Computed values

With r²SCAN, we obtain for orthorhombic LuPt (#63) a room-temperature resistivity of 15.6 uOhm cm.

Calculations on tetragonal MgSc2Pd3 (#123) (uniaxial strain ε = +1.2% along [110]) with r²SCAN yield a lowest optical-branch frequency at the BZ center (negative for an imaginary mode) of 79.00 cm^-1.